First-principles data

a-InGaZnO$_4$ functionalized with OH at 6.9 groups/nm², O atom (bonded to O, and to O of the surface) of intact adsorbed O3, coverage 0.86 per nm² / PBEsol ΔSCF on r2SCAN+rVV10 geometries (remark: its lab check passed, but had no case like this; one small patch, and a learned potential made the glass; the surface is metastable, as it has a lower form; a bond of the surface opens; less sure, as electrons probably drifted into a level that the hole pulls down) / binding energy E$_b$ of the oxygen 1s level with respect to the vacuum level of the surface without adsorbates (calibrated to one measured line): 539.11 eV / ΔBE(O 1s) vs. the substrate peak: 4.47 eV